DFT results

HISS predicts that a missing Mg atom in magnesia (space group Fm-3m, #225) (spin state with total moment 1 μB for defect charge -1 and 0 μB for defect charge -2) (remark: such values missed their lab check) has a relaxation energy (charge -1, from the geometry of charge -2) of 1.34 eV, a Huang Rhys factor (charge -1, from the geometry of charge -2) of 21, an effective phonon energy (charge -1, along the -1/-2 configuration coordinate) of 56 meV, a relaxation energy (charge -2, from the geometry of charge -1) of 1.66 eV, a Huang Rhys factor (charge -2, from the geometry of charge -1) of 24 and an effective phonon energy (charge -2, along the -1/-2 configuration coordinate) of 64 meV.
r²SCAN gives a missing Al atom in rhombohedral lanthanum aluminum oxide (spin state with total moment 0 μB for defect charge -1 and 1 μB for defect charge -2) (remark: one charge is never the lowest (negative U); the spin is unsure; from an extrapolated curve; such values missed their lab check) a relaxation energy (charge -1, from the geometry of charge -2) of 0.68 eV and a relaxation energy (charge -2, from the geometry of charge -1) of 4.79 eV.